DFT results

[r2SCAN+rVV10] Hf(NMe2)4 adsorbed on bare Si0.5Ge0.5(100), with buckled dimers (p(2×2)), intact molecule, surface coverage 0.82 nm^-2 (remark: one random arrangement of the alloy; a bond of the surface opens): adsorbate-induced shift of the vacuum level = -1.31 eV
[r2SCAN+rVV10] Si2H6 adsorbed on hydroxylated monoclinic HfO2(-111), with 2.3 terminal OH, 2.3 bridging OH and 2.3 H2O per nm², coverage 0.76 per nm², intact: adsorbate-induced shift of the vacuum level = -0.13 eV
[r2SCAN+rVV10] CF3 on a Si(100)-(2×1) slab whose dimers each hold one OH and one H, with all OH on the same side of the row, intact molecule, surface coverage 0.85 nm^-2 (remark: at best metastable, as a reacted form is lower in r2SCAN+rVV10; a bond of the surface opens): adsorbate-induced shift of the vacuum level = 0.21 eV, adsorbate magnetic moment, Hirshfeld spin analysis, magnitude = 0.05 Bohr magnetons
[r2SCAN+rVV10] C2H2 adsorbed on the amorphous SiO2 surface carrying 4.1 OH per square nanometre, intact molecule, surface coverage 0.69 nm^-2 (remark: one small patch, and a learned potential made the glass; the surface is metastable, as it has a lower form; at best metastable, as a reacted form is lower in r2SCAN+rVV10): adsorbate-induced shift of the vacuum level = -0.01 eV
[r2SCAN+rVV10] Si2H6 adsorbed on β-Si3N4(0001) with 6.0 OH and 6.0 NH per nm², coverage 0.67 per nm², intact (remark: the surface is metastable, as it has a lower form): adsorbate-induced shift of the vacuum level = -0.12 eV
[r2SCAN+rVV10] adsorption system of Si3H8 on hydroxylated Al2O3(0001) (α phase), 15.3 bridging OH nm^-2, intact molecule, surface coverage 0.73 nm^-2: adsorbate-induced shift of the vacuum level = 0.09 eV
[r2SCAN+rVV10] adsorbed Si2H6 on a fluorinated wz-ZnO (10-10) surface carrying 11.9 F atoms per nm², intact molecule, surface coverage 0.75 nm^-2 (remark: the surface is metastable, as it has a lower form; at best metastable, as a reacted form is lower in r2SCAN+rVV10): adsorbate-induced shift of the vacuum level = -0.35 eV
[r2SCAN+rVV10] Si2H6/MgO(100) adsorption system with a bare substrate, intact molecule, surface coverage 0.71 nm^-2: adsorbate-induced shift of the vacuum level = -0.05 eV